Simulation summary

According to r2SCAN meta-GGA, an O atom (bonded to 1 Ga and 2 Zn; 2.68 Å from the defect) at an O vacancy holding one H (charge -1; as H on metal; the missing O was bonded to 1 Ga and 2 Zn; nearest metals Zn at 1.9 Å, Ga at 2.0 Å, Zn at 2.1 Å, Ga at 2.6 Å and Zn at 2.9 Å) in amorphous-phase InGaZnO₄ (remark: not checked against measurements; a learned potential made the glass; metals trap two of the electrons, and in HSE06 such forms are almost never as stable as charge +1; includes a lasting rearrangement of the glass; without the cell's charged background, about 0.2 eV higher per unit of positive charge; with the core hole its sign may differ) has an initial-state contribution to the O 1s binding energy shift from the average over O atoms in the defect-free film of -0.34 eV and an O 1s binding energy shift in the initial-state approximation, relative to the same atom without the defect of 0.07 eV.